Simulation summary

DFT-r2SCAN predicts that neutral Mo on the Ta site (site 1 of 2) in tetragonal Ta₂MoAlN₂ [No. 129] (48-atom cell, from the pure elements) has a formation energy E_f of 1.65 eV. DFT-r2SCAN predicts that Ti3ZnAl [C2/c] has a lattice parameter along the a axis of 3.926 Å, a lattice constant b of 20.72 Å and a c-axis lattice parameter of 3.926 Å. DFT-HSE06 gives the hexagonal TiCo₆Si₆(10-11) surface [No. 191] (3.6 Å film) an electron work function of 4.86 eV. DFT-r2SCAN predicts that a Bi dopant on a Ru site in hexagonal Ba₃ZrRu₂O₉ [No. 194] (1 in 4) has an average DOS within approximately ±0.4 eV of the Fermi level of 0.409 states/eV per atom.